First-principles data

formula & symmetry & system & method & on-site Coulomb repulsion U in the frontier d bands from constrained RPA [eV] & cRPA Hund's coupling J for the frontier d bands [eV] & U/W (cRPA, frontier d bands) & ratio of the intersite electron-transfer energy cost to the hopping-induced orbital broadening \\
\hline
Ca$_2$FeO$_4$ & P2$_1$/c, monoclinic & - & constrained RPA (on PBEsol's bands without spin) & 2.4 & 0.33 & 0.50 & 1.50 \\
KAgF$_3$ & I4/mcm, tetragonal & bands: r2scan & constrained RPA (on r2SCAN's bands without spin) & 5.8 & 0.31 & 1.56 & 1.46 \\